When the reaction SiMe3(NHSiMe3) → C6H18NSi2* + H* (by C-H scission, with the H going to the surface's N; SiMe3(NHSiMe3) = hexamethyldisilazane) on bare TiN(100) (1.16 nm² cell) is calculated with r²SCAN+rVV10 (remark: this method missed its lab check on barriers), the activation barrier (from the adsorbed state) is 1.08 eV and the transition-state energy (relative to the separated reactants) is 0.08 eV.

We ran rev-vdW-DF2//r²SCAN+rVV10 on the etch step (*Si)2(*SiH)SiCl + HF(g) → (*Si)2SiClF + *SiH2 (HF breaking the Si-Si dimer bond) on Si(100)-2×1 with the dangling bond of every dimer atom saturated by one H (1.18 nm² surface cell) (remark: r2SCAN+rVV10 missed its lab check on barriers) and found that its activation barrier (from the adsorbed state) is 1.56 eV, its transition-state energy (relative to the separated reactants) is 1.24 eV and its reverse barrier is 2.40 eV.